TlLuSe2 (space group R-3m, no. 166) | G₀W₀@r2SCAN (with r2SCAN's spin-orbit coupling added) | calculated least direct gap by G0W0 with spin-orbit coupling 2.82 eV | calculated excess of the least direct gap over the band gap by G0W0 with spin-orbit coupling 1.09 eV
KAgTe (space group P63/mmc, no. 194) | G₀W₀@r2SCAN (with r2SCAN's spin-orbit coupling added) | calculated least direct gap by G0W0 with spin-orbit coupling 1.47 eV | calculated excess of the least direct gap over the band gap by G0W0 with spin-orbit coupling 0.00 eV